{"compound": "KLaTi2O6", "space_group": "P4/mmm, #123", "system": "-1.2% biaxial strain in the (001) plane", "method": "DFT-PBEsol", "remark": "without LO-TO splitting", "highest zone-center phonon frequency [cm⁻¹]": 722}
{"compound": "ordered Zr0.25Ti0.75O2", "space_group": "Immm, #71", "method": "DFT-PBEsol", "hole mass (harmonic mean over directions) [m_e]": 2.343}